Simulation summary

SnAu6Rb2Si (R3m) / LAK (remark: doubtful: it includes the strain energy of another functional's geometry) / energy of formation: -0.4 eV/atom
B3AlN3As (Pmm2) / PET-OMat-S (machine-learned potential) / energy of formation: -0.6 eV/atom
ScCa2O3F (P4/nmm) / WC / energy of formation: -3.5 eV/atom
Nb4Ta2TiZrGe4 (Pmm2) / r²SCAN / energy of formation: -0.5 eV/atom
V2ZrN (P4/nmm) / vdW-DF-cx / energy of formation: -1.1 eV/atom
Ag5Cu2 (I4/mmm) / r²SCAN / energy of formation: 0.0 eV/atom
Pd2ZrLi (P63/mmc) / LDA / energy of formation: -0.6 eV/atom
TiS3 (titanium trisulfide) (Cmcm) / vdW-DF3-opt1 / energy of formation: -1.2 eV/atom